RPBE on r2SCAN geometries predicts that Sn-for-Mo substitution in amorphous MoN (averaged over the different sites) (remark: not checked against measurements; a learned potential made the glass; other atoms move most in some hops; sites were chosen for an easy hop of the host's atom) has an E_m (hop into adjacent Mo vacancy) of 0.49 eV.